Computed values

Formula, Symmetry, Case, Method, Remark, Result
HfCoSi, #129, -, r²SCAN, -, lattice parameter a 3.705 Å; lattice constant c 6.320 Å
Y3PtGa3Sn2, P-62m, "(10-10) surface, 12.5 Å film", PBEsol, -, calculated Eg 0.0 eV
FeGe2, #140, "Mg_Ge, 1 out of 16", PBEsol+DMFT, -, maximum long-time d-shell magnetic moment in the paramagnetic phase 0.887 μ_B; highest instantaneous on-site magnetic moment of the d electrons 1.866 μ_B
Be3ZnS2Se2, #35, "As_S, 1 out of 8", r2SCAN0, -, calculated HOMO-LUMO gap 1.829 eV; total spin magnetic moment of the cell 1 μ_B; maximum local spin moment 0.285 μ_B
WMn2Ga, #225, "Va_Ga^×, 32-site supercell", r²SCAN, -, N(E) within ~0.4 eV of EF 0.507 states/eV per atom; near-EF spin polarization -0.14 %; total spin magnetic moment of the cell 42.68 μ_B; maximum local spin moment 3.520 μ_B
V3W3N4, #99, -, r2SCAN+SOC, -, N(E) within ~0.4 eV of EF 0.469 states/eV per atom
SrPt2ZnIn, #119, "Va_Pt^×, 25-atom host supercell, chemical potentials taken from the elemental phases", HSE06, doubtful: it includes the strain energy of another functional's geometry, formation energy E_f 1.8 eV
Ag2GaGeTe4, I-4, "Fe substituting for Ga, 1 in 4", r²SCAN, -, lattice parameter a 6.380 Å; lattice constant c 12.31 Å; average bond length at the dopant site (4 nearest neighbors) 2.570 Å; atomic volume change ΔΩ/Ω0 -1.716 %